Calculated properties

According to rSCAN, GaAlP2 (space group P-4m2) (+1.2% (110) biaxial strain) has an energy relative to the unstrained cell of 2.565 meV/atom and a mean in-plane stress, positive in tension of 1.692 GPa. According to DFT (PBE), Al3AsSb2 (space group Imm2) (-3% equibiaxial strain in (001), other strain components zero) has an energy relative to the unstrained cell of 20.95 meV/atom and a mean in-plane stress, positive in tension of -4.241 GPa. According to PET-MAD-S 1.6 (machine-learned potential), Hg3Zn5Se8 (space group Pm) (+1% biaxial strain in the (001) plane) has an energy relative to the unstrained cell of 1.512 meV/atom and a mean in-plane stress, positive in tension of 0.953 GPa. According to MACE-MPA-0 (machine-learned potential), Sr3AlNbO7 (space group I4mm) (+1% equibiaxial strain in (001), other strain components zero) has an energy relative to the unstrained cell of 2.701 meV/atom and a mean in-plane stress, positive in tension of 3.057 GPa. According to r2SCAN+D3(BJ)-ATM, tungsten disulfide (space group P6_3/mmc) (+1.2% (0001) biaxial strain) has an energy relative to the unstrained cell of 4.933 meV/atom and a mean in-plane stress, positive in tension of 3.554 GPa. At the PET-OMAD-S+D3(BJ) (machine-learned potential) level, BaZnAsF (space group P4/nmm) (-2.4% [100] uniaxial strain, lateral dimensions fixed) shows an energy relative to the unstrained cell of 4.397 meV/atom and a uniaxial stress, positive in tension of -2.994 GPa. At the PET-OMat-S (machine-learned potential) level, TiTa2Al9 (space group Fmmm) (+0.5% (001) biaxial strain) shows an energy relative to the unstrained cell of 0.727 meV/atom and a mean in-plane stress, positive in tension of 1.439 GPa. At the GFN1-xTB (tight binding) level, Si9Ge3N16 (space group P1) (-1.5% (100) biaxial strain) shows an energy relative to the unstrained cell of 5.168 meV/atom and a mean in-plane stress, positive in tension of -4.728 GPa. At the rigid-ion Morse (force field) level, Ca4ZnO5 (space group I4/mmm) (under uniaxial strain of +1.5% in the [001] direction) shows an energy relative to the unstrained cell of 2.115 meV/atom and a uniaxial stress, positive in tension of 3.412 GPa. According to MACE-MPA-0 (machine-learned potential), tetragonal perovskite strontium zirconate (-3% [110] uniaxial strain, lateral dimensions fixed) has an energy relative to the unstrained cell of 10.88 meV/atom and a uniaxial stress, positive in tension of -8.283 GPa. At the DFT (r2SCAN) level, In4Ga2P3As3 (space group Cm) (under uniaxial strain of +1% in the [001] direction) shows an energy relative to the unstrained cell of 0.512 meV/atom and a uniaxial stress, positive in tension of 0.685 GPa. At the PET-MAD-S 1.6 (machine-learned potential) level, HfZr5N6 (space group Cm) (-1.6% (001) biaxial strain) shows an energy relative to the unstrained cell of 10.39 meV/atom and a mean in-plane stress, positive in tension of -8.906 GPa. According to rigid-ion Morse (force field), BaSrZrTiO6 (space group F-43m) (+2% (001) biaxial strain) has an energy relative to the unstrained cell of 9.087 meV/atom and a mean in-plane stress, positive in tension of 5.200 GPa. According to rigid-ion Morse (force field), antiferrodistortive strontium titanate (+0.75% (001) biaxial strain) (remark: doubtful) has an energy relative to the unstrained cell of 1.079 meV/atom and a mean in-plane stress, positive in tension of 1.872 GPa. At the optB88-vdW level, WMoS4 (space group P-6m2) (+1.2% uniaxial strain along [0001]) shows an energy relative to the unstrained cell of 0.404 meV/atom and a uniaxial stress, positive in tension of 0.558 GPa. According to CHGNet 0.3.0 (machine-learned potential), CuFeV4O12 (space group P-1) (under uniaxial strain of -0.5% in the [100] direction) has an energy relative to the unstrained cell of 0.038 meV/atom and a uniaxial stress, positive in tension of -0.132 GPa. At the DFT (PBEsol) level, Ga2AlP3 (space group P3m1) (under uniaxial strain of +1.2% in the [1-100] direction) shows an energy relative to the unstrained cell of 1.196 meV/atom and a uniaxial stress, positive in tension of 1.581 GPa. According to SevenNet-0 (machine-learned potential), NaCl-type sodium bromide (under uniaxial strain of +3% in the [001] direction) has an energy relative to the unstrained cell of 2.114 meV/atom and a uniaxial stress, positive in tension of 0.777 GPa. At the DFT (PBE) level, CdHgSSe (space group Pmm2) (+2.4% (001) biaxial strain) shows an energy relative to the unstrained cell of 3.683 meV/atom and a mean in-plane stress, positive in tension of 0.907 GPa. At the DFT (PBEsol) level, 4H-silicon carbide (space group P6_3mc) (under uniaxial strain of -0.8% in the [0001] direction) shows an energy relative to the unstrained cell of 1.135 meV/atom and a uniaxial stress, positive in tension of -4.329 GPa. According to PET-OMat-S (machine-learned potential), Mg3ZnSn2O8 (space group R-3m) (+1.6% [0001] uniaxial strain, lateral dimensions fixed) has an energy relative to the unstrained cell of 2.371 meV/atom and a uniaxial stress, positive in tension of 4.012 GPa. At the rigid-ion Morse (force field) level, calcium zirconate (space group P3m1) (+1% (0001) biaxial strain) shows an energy relative to the unstrained cell of 2.816 meV/atom and a mean in-plane stress, positive in tension of 3.428 GPa. According to PET-OMat-S (machine-learned potential), SnSi3O8 (space group C2/m) (-2% biaxial strain in the (010) plane) has an energy relative to the unstrained cell of 9.619 meV/atom and a mean in-plane stress, positive in tension of -8.934 GPa. According to PET-MAD-S 1.6 (machine-learned potential), SiO2 (space group P1) (-1% biaxial strain in the (001) plane) has an energy relative to the unstrained cell of 0.952 meV/atom and a mean in-plane stress, positive in tension of -0.856 GPa.